- Zn3Ta2O8 [C2/c]: r²SCAN mass per unit volume 7.14 g/cc, ΔE vs. competing phases 0 meV/atom, atomization energy per atom 5.72 eV/atom
- BaGaSiH [P3m1]: r2SCAN+rVV10 mass per unit volume 4.79 g/cc, ΔE vs. competing phases -16 meV/atom, atomization energy per atom 3.65 eV/atom